Calculated properties

When neutral germanium on the hafnium site (site 2 of 2) in monoclinic Hf3GeO8 (space group P2/m, #10) (24 atoms per supercell, pure elements as reference) is calculated with HSE06 (remark: doubtful), the formation energy is 6.5 eV.

We ran r2SCAN on the tetragonal Al2BP2As(100) surface (space group I-4m2, #119) (3.6 Å slab) and found that its surface energy is 0.6 J/m².

We ran SevenNet-l3i5 (machine-learned potential) on Pt2AgIrCu4Al12 (space group Cm) and found that its transverse speed of sound in a polycrystal is 1.973 km/s and its elastic Debye temperature is 264.6 K.

When I substituting for Se (site 2 of 4) in TaMo4S6Se4 (space group Cm) (1 in 8) is calculated with r2SCAN, the density of states within about 0.4 eV of the Fermi level is 0.147 states/eV per atom.

When a neutral vacancy on the chromium sublattice in cubic Nb3Cr (space group Fm-3m, #225) (supercell of 32 atoms, under niobium-rich conditions) is calculated with r2SCAN, the formation energy is 3.1 eV.

When the orthorhombic CdHg2SSe2(100) surface (space group Cmc21, #36) (12.8 Å slab) is calculated with HSE06, the electron affinity is 4.6 eV.

We ran PBEsol on the neutral scandium self-interstitial in orthorhombic ScNbPt2Sn2 (space group Pmn21, #31) (24-atom simulation cell) (remark: doubtful: the moment doesn't fit the electron count, so bands are partly filled on this k-mesh) and found that its net spin moment of the cell is 1.667 μB and its largest spin moment on one atom is 0.748 μB.

We ran PBEsol on CaYRh2 (space group P4/mmm) and found that its bulk modulus is 92 GPa.

We ran HSE06 on Ca substituting for Sr in SrPt4Ga2Al (space group R-3m) (1 in 4) and found that its density of states within about 0.4 eV of the Fermi level is 0.303 states/eV per atom.

We ran HSE06 on neutral oxygen at an interstitial site in tetragonal Ti2Pt (space group I4/mmm, #139) (27 atoms per supercell, pure elements as reference) (remark: doubtful: it includes the strain energy of another functional's geometry) and found that its formation energy is -4.2 eV.

When a neutral vacancy on the zirconium sublattice (6-fold site) in monoclinic Zr10AlSnSb4 (space group C2, #5) (32 atoms per supercell, pure elements as reference) is calculated with r2SCAN, the formation energy is 1.6 eV.

We ran BEEF-vdW on a neutral Zn-on-Cd antisite (next to 3 S and 1 Se) in Cd5ZnS4Se2 (space group Pmm2) (24-atom cell, from the pure elements) (remark: doubtful: it includes the strain energy of another functional's geometry) and found that its formation energy is -0.4 eV.

When triclinic InAl3P2As2 (space group P1, #1) is calculated with TPSSh, the calculated widest gap near the Fermi level is 1.634 eV and the calculated gap between filled and empty levels is 1.634 eV.

When monoclinic CoNi4Cu3 (space group P2/m, #10) is calculated with r2SCAN, the lattice constant a is 4.316 Å, the lattice constant b is 2.470 Å and the lattice constant c is 8.164 Å.

We ran HSE06 on the tetragonal NiAu2(110) surface (space group I4/mmm, #139) (6.0 Å slab) (remark: doubtful: it includes the strain energy of another functional's geometry) and found that its surface energy is 1.3 J/m².

We ran r2SCAN on ZrSn3O8 (space group Immm) and found that its hole mass (harmonic mean over directions) is 1.611 m_e and its energy of mixing from SnO2 and ZrO2 in the P42/mnm structure is 20.80 meV/atom.